Simulation summary

TaSiTe (space group P4/nmm), I substituting for Te, 1 in 8 / TPSS (remark: doubtful: it includes the strain energy of another functional's geometry) / substitution energy E_sub 0.73 eV
In7P2As2Sb3 (space group No. 8), substitutional C on the As site (site 2 of 2), 1 of 6 replaced / PBEsol / substitution energy E_sub 3.18 eV
HgNaPO4 (space group No. 63), substitutional Si on the P site, 1 of 4 replaced / HSE06 (remark: doubtful: it includes the strain energy of another functional's geometry) / substitution energy E_sub 2.08 eV
Al2La3O7 (space group No. 139), substitutional Pb on the Al site, 1 of 8 replaced / PBEsol / substitution energy E_sub 7.44 eV